scission of surface-bound CHCCHCCCHCO into surface-bound CHCCHCCCH and CO on Ru(10-11) by RPBE//rev-vdW-DF2 (remark: not checked against measurements) → reaction energy relative to isolated adsorbed species, without coadsorbate interactions -0.38 eV
H2O* + F* → HF* + OH* on Mo(110) by rev-vdW-DF2 (remark: not checked against measurements) → reaction energy relative to isolated adsorbed species, without coadsorbate interactions 0.24 eV
amorphous SiO2 with 4.1 OH/nm², reaction O-H* + Ru(EtCp)2 → O-Ru(EtCp)* + EtCpH (Ru(EtCp)2 = bis(ethylcyclopentadienyl)ruthenium) at a full inhibitor layer of (3-aminopropyl)triethoxysilane (bound by APTES + H* → SiC7H18NO2* + C2H6O; 1.4 per nm²), 1.45 nm² of surface per supercell by r2SCAN+rVV10 (remark: not checked against measurements; one patch of a glass that a learned potential made; the slab has a lower form) → E(adsorbed products) − E(separated reactants) 1.14 eV